Computed values

Crystal & Space group & Method & Remark & Total magnetic moment per atom [μB per atom] \\
\hline
monoclinic AsSe₂ & C2/m & rev-vdW-DF2 & - & 0.00 \\
cubic Fe₇InN₂ & Fm-3m & DFT (r2SCAN) & - & 1.76 \\
triclinic Ca₇InNb₈F₄₈ & P-1 & DFT (r2SCAN) & the magnetic order is undecided & 0.11 \\
mitrofanovite Pt₃Te₄ & - & r2SCAN+D4 & - & 0.00 \\
hexagonal ZrIrSn & P-62m & DFT-PBEsol & - & 0.00 \\
tetragonal TiSb₂ & I4/mcm & r2SCAN+rVV10 & - & 0.00 \\
orthorhombic Ba₃PdAs₂ & Pnma & r2SCAN+rVV10 & - & 0.00 \\
orthorhombic Ta₃Ru₃Pt₂ & Pmmm & DFT (r2SCAN) & - & 0.00 \\
Zr5Ir3 & P63/mcm & DFT (r2SCAN) & - & 0.00 \\
SrCaLaBiO6 & Pc & hybrid DFT (HSE06) & - & 0.00 \\
orthorhombic Zr₃CBi & Pnma & DFT (r2SCAN) & - & 0.00 \\
monoclinic KAg₇(P₂O₇)₄ & C2 & DFT (r2SCAN) & - & 0.00 \\